Within r2SCAN, hexagonal ZnAgBa [P6_3/mmc] is found to have a density of states at the Fermi level of 0.70 per eV per atom. Nb6WIr [Amm2] was studied in r2SCAN, where its density of states at the Fermi level equals 0.52 per eV per atom. orthorhombic PtPdMo [Pmmm] was studied in r2SCAN, where its density of states at the Fermi level equals 0.61 per eV per atom. Within r2SCAN+rVV10, Ba2RhCu2 [R-3m] is found to have a density of states at the Fermi level of 0.72 per eV per atom. monoclinic Sn3Pt2MgSr2 [Cm] was studied in r2SCAN, where its density of states at the Fermi level equals 0.36 per eV per atom. Within r2SCAN, tetragonal In2AsSe [P4/mmm] is found to have a density of states at the Fermi level of 0.22 per eV per atom. Within r2SCAN+rVV10, cubic ZnLa3N [Pm-3m] is found to have a density of states at the Fermi level of 0.78 per eV per atom. rhombohedral Co9MoV2 [R3m] was studied in r2SCAN, where its density of states at the Fermi level equals 0.64 per eV per atom. hexagonal Al2RhY6 [P-62m] was studied in r2SCAN, where its density of states at the Fermi level equals 0.95 per eV per atom. orthorhombic AgPtPd4 [Fddd] was studied in r2SCAN, where its density of states at the Fermi level equals 0.98 per eV per atom. orthorhombic Au2PtY5 [Pbam] was studied in r2SCAN, where its density of states at the Fermi level equals 0.83 per eV per atom. Sc2Fe3Rh [P63/mmc] was studied in r2SCAN, where its density of states at the Fermi level equals 0.53 per eV per atom.